Calculated properties

We ran ωB97M-V//r²SCAN+rVV10 on the reaction Al* + F* + Sn(acac)2(g) → Al(acac)* + SnF(acac)(g) at a top Al atom (originally bonded to 3 O and 3 F) on fluorinated α-Al2O3(0001) with 15.3 F/nm² (in-plane supercell area: 1.37 nm2) (remark: not checked against measurements) and found that its energy of reaction for ligand uptake is 1.16 eV.

When the reaction HfI3* + F* + HI(g) → HfI4* + HF(g) at a top Hf atom (originally bonded to 5 F and 1 O) on amorphous HfO2 with 6.7 F per nm² (1.19 nm² cell) is calculated with HSE06-D3(BJ)//r²SCAN+rVV10 (remark: not checked against measurements; a state may be metastable; one patch of a glass that a learned potential made; the surface is metastable, as it has a lower form), the energy of reaction for ligand uptake is -0.08 eV.

When the reaction AlCl* + F* + SiCl4(g) → AlCl2* + SiFCl3(g) at the added Al atom (originally bonded to 5 F) on α-AlF3(01-12) + 1 AlF3 (in-plane supercell area: 1.92 nm2) is calculated with ωB97M-V//r²SCAN+rVV10 (remark: not checked against measurements; a state may be metastable), the energy of reaction for ligand uptake is -0.11 eV.